First-principles data

| Crystal | Space group | Case | Method | Remark | ΔH_f [eV/atom] |
|---|---|---|---|---|---|
| Sn4TeSeS6 | C2 | 2 + 2 superlattice | DFT-r2SCAN | - | -0.38 |
| La2Y2SbBi3 | Pmm2 | 2 + 2 superlattice | rVV10 | doubtful: it includes the strain energy of another functional's geometry | -1.01 |
| ordered PbS0.5Se0.5 | No. 129 | - | DFT-PBEsol | - | -0.54 |
| CsRbSnCl6 | R-3m | 2 + 2 superlattice | DFT-PBE | - | -1.66 |